Simulation summary

LAK on r2SCAN geometries predicts that an O atom (bonded to 2 Ga and 1 Zn; 2.88 Å from the defect) at an O vacancy holding one H (charge +1; as H on metal; the missing O was bonded to 2 Ga and 1 Zn; nearest metals Ga at 1.8 Å, Zn at 2.2 Å, Ga at 2.9 Å, Zn at 3.1 Å and Zn at 3.2 Å) in amorphous In-Ga-Zn oxide (In:Ga:Zn = 1:1:2) (remark: such values missed their lab check; a learned potential made the glass; includes a lasting rearrangement of the glass) has a quadrupole coupling C_Q of ¹⁷O of 4.97 MHz.
HSE06 on r2SCAN geometries gives an O atom (bonded to 1 In and 2 Ga at 1.91 to 2.10 Å) in amorphous In-Ga-O with In:Ga = 1:2 (quenched structure 3, no defects) (remark: such values missed their lab check; a learned potential made the glass) a quadrupole coupling C_Q of ¹⁷O of 3.56 MHz.
HSE06 on r2SCAN geometries predicts that an O atom (of a hydroxyl; neighbours Zn at 2.05 Å (which has 4 O), In at 2.14 Å (5 O); H at 0.965 Å; 0.97 Å from the defect) at interstitial H (charge -1; as a hydroxyl; nearest metals Zn at 2.7 Å, In at 2.7 Å, Zn at 2.8 Å, Zn at 3.1 Å and Zn at 3.1 Å) in amorphous In-Zn-O with In:Zn = 1:2 (remark: such values missed their lab check; a learned potential made the glass; it may ionize in a larger cell; metals trap two of the electrons, and in HSE06 such forms are almost never as stable as charge +1; includes a lasting rearrangement of the glass) has a quadrupole coupling C_Q of ¹⁷O of -7.06 MHz and a field-gradient asymmetry η of 0.88.
HSE06 on r2SCAN geometries gives an O atom (bonded to 3 Ga; 2.99 Å from the defect) at an O vacancy with one H 2.2 Å away (charge -1; as H on metal; the missing O was bonded to 1 In, 1 Ga and 2 Zn; the metals nearest to the vacant site are Ga at 1.7 Å, Zn at 1.8 Å, Zn at 2.3 Å, In at 2.4 Å and Zn at 2.9 Å) in amorphous InGaZnO4 quenched at 3 K/ps (remark: such values missed their lab check; a learned potential made the glass; metals trap two of the electrons, and in HSE06 such forms are almost never as stable as charge +1) a quadrupole coupling C_Q of ¹⁷O of 4.89 MHz.
HSE06 on r2SCAN geometries gives an O atom (bonded to 3 In; 2.88 Å from the defect) at an O vacancy holding one H (charge +1; as H on metal; the missing O was bonded to 1 In and 3 Zn; nearest metals Zn at 2.0 Å, In at 2.2 Å, Zn at 2.3 Å, In at 3.0 Å and Zn at 3.1 Å) in amorphous In-Zn-O with In:Zn = 1:1 (remark: such values missed their lab check; a learned potential made the glass; includes a lasting rearrangement of the glass) a quadrupole coupling C_Q of ¹⁷O of 2.74 MHz.
DFT-r2SCAN gives an O atom (bonded to 1 Ga and 2 Zn; 3.90 Å from the defect) at interstitial H (charge +1; as a hydroxyl; nearest metals Ga at 2.3 Å, Ga at 2.5 Å, Zn at 2.6 Å, Ga at 2.6 Å and Zn at 3.1 Å) in amorphous Ga-Zn-O with Ga:Zn = 5:1 (remark: such values missed their lab check; a learned potential made the glass) a quadrupole coupling C_Q of ¹⁷O of 4.77 MHz and a field-gradient asymmetry η of 0.57.
HSE06 on r2SCAN geometries gives an O atom (bonded to 4 Zn; 2.15 Å from the defect) at an O vacancy (charge +2; the missing O was bonded to 1 Ga and 3 Zn; nearest metals Zn at 2.0 Å, Zn at 2.0 Å, Ga at 2.2 Å, Zn at 2.8 Å and Ga at 3.0 Å) in amorphous phase of In-Ga-Zn-O with 1:3:6 cation stoichiometry (remark: such values missed their lab check; a learned potential made the glass; includes a lasting rearrangement of the glass) a quadrupole coupling C_Q of ¹⁷O of 2.24 MHz.
DFT-r2SCAN gives an O atom (bonded to 3 In and 1 Zn; 3.89 Å from the defect) at an O vacancy with one H 2.9 Å away (charge -1; as H on metal; the missing O was bonded to 2 In, 1 Ga and 1 Zn; the metals nearest to the vacant site are Ga at 1.6 Å, In at 1.9 Å, Zn at 2.3 Å, In at 2.3 Å and Zn at 3.0 Å) in amorphous phase of In-Ga-Zn-O with 2:1:1 cation stoichiometry (remark: such values missed their lab check; a learned potential made the glass; it may ionize in a larger cell; metals trap two of the electrons, and in HSE06 such forms are almost never as stable as charge +1) a quadrupole coupling C_Q of ¹⁷O of -1.52 MHz and a field-gradient asymmetry η of 0.74.
LAK on r2SCAN geometries predicts that an O atom (bonded to 3 In; 3.62 Å from the defect) at interstitial H (charge +1; as a hydroxyl; nearest metals In at 2.4 Å, Zn at 2.5 Å, Zn at 2.6 Å, In at 2.6 Å and In at 2.6 Å) in amorphous phase of In-Ga-Zn-O with 3:1:1 cation stoichiometry (remark: such values missed their lab check; a learned potential made the glass) has a quadrupole coupling C_Q of ¹⁷O of 3.32 MHz.
DFT-r2SCAN predicts that an O atom (bonded to 3 Ga; 2.86 Å from the defect) (the higher in coupling of 2 such) at interstitial H (charge +1; as a hydroxyl; nearest metals Ga at 2.3 Å, Ga at 2.4 Å, Ga at 2.4 Å, Ga at 2.5 Å and Ga at 2.9 Å) in Ga2O3 in the amorphous phase (remark: such values missed their lab check; a learned potential made the glass) has a quadrupole coupling C_Q of ¹⁷O of 5.33 MHz and a field-gradient asymmetry η of 0.41.
DFT-r2SCAN predicts that an O atom (bonded to 4 In at 2.12 to 2.20 Å) in amorphous phase of In-Ga-Zn-O with 10:1:1 cation stoichiometry (quenched structure 7, no defects) (remark: such values missed their lab check; a learned potential made the glass; the sign means little, as η is near 1) has a quadrupole coupling C_Q of ¹⁷O of 1.61 MHz and a field-gradient asymmetry η of 0.99.
DFT-r2SCAN gives an O atom (neighbours Ga at 1.84 Å (which has 4 O), Ga at 1.84 Å (4 O), In at 2.16 Å (6 O); 3.86 Å from the defect) at an O vacancy (charge 0; the missing O was bonded to 1 In and 2 Ga; nearest metals Ga at 1.4 Å, In at 1.9 Å, Ga at 2.2 Å, In at 3.6 Å and Ga at 3.7 Å) in amorphous In-Ga-O with In:Ga = 1:1 (remark: such values missed their lab check; a learned potential made the glass; the sign means little, as η is near 1) a quadrupole coupling C_Q of ¹⁷O of 4.49 MHz and a field-gradient asymmetry η of 0.89.